With PBE, we obtain for the niobium tungsten oxide NbWO4 in Cmmm, no. 65 a minimum optical phonon frequency ω_min at the Γ point (imaginary modes negative) of 135.1 cm-1.
Calculations on a (100)-oriented surface of lanthanum aluminum telluride LaAlTe3 in I-4m2, no. 119 (8.8 Å thin film) with PBEsol yield a surface energy of 0.37 J/m^2.